First-principles data

Calculations on non-crystalline Fe-B-Mo (22 at.% B and 5 at.% Mo, balance Fe) with DFT-r2SCAN (remark: a learned potential made the glass; the density missed its lab check) yield a Young's modulus of 166.163 GPa, a mean coordination by solid-angle shells of 12.200 and a mean bond length by solid-angle shells of 2.482 Å.